| Formula | Case | Functional | Remark | log10 of net reaction events per site per second at 150 °C, disregarding competing reactions | log10 of net reaction events per site per second at 250 °C, disregarding competing reactions | log10 of net reaction events per site per second at 350 °C, disregarding competing reactions | log10 of net reaction events per site per second at 450 °C, disregarding competing reactions |
|---|---|---|---|---|---|---|---|
| amorphous SiO₂ with 4.1 OH/nm² | reaction O-H* + Mo(MeCp)(CO)2(NO) → O-Mo(CO)2(NO)* + MeCpH (Mo(MeCp)(CO)2(NO) = dicarbonyl(methylcyclopentadienyl)(nitrosyl)molybdenum), 1.45 nm² slab cell, gas phase at 10 Pa | transition-state theory on optB88-vdW//r2SCAN+rVV10 | r2SCAN+rVV10 missed its lab check on sticking probabilities; one patch of a glass that a learned potential made; the slab has a lower form | -7.5 | -5.8 | -5.0 | -4.5 |